Q: What does BEEF-vdW give for Fr₃ScF₆ in I4/m?
A: The effective mass of electrons is 0.43 mₑ.